With ωB97X-D3(BJ), we obtain for gaseous SiH3(CH2Ph) (name: (benzyl)silane) a ZPE correction of 3.947 eV.

Calculations on RP Ba₂SnO₄ (stress-free, space group I4/mmm, the ideal Ruddlesden-Popper cell's axes a ≤ b, single domain at 0 K and fixed strain) with LDA yield a static dielectric constant ε0 in the a direction of 21.0, a static relative permittivity along the b axis of 21.0 and a static dielectric constant along c of 13.5.